Computed values

When 6H-silicon carbide (initially P63mc) is calculated with PBE+D3(BJ) (remark: doubtful: it includes the strain energy of another functional's geometry), the energy relative to the R3m structure is -0.83 meV/atom.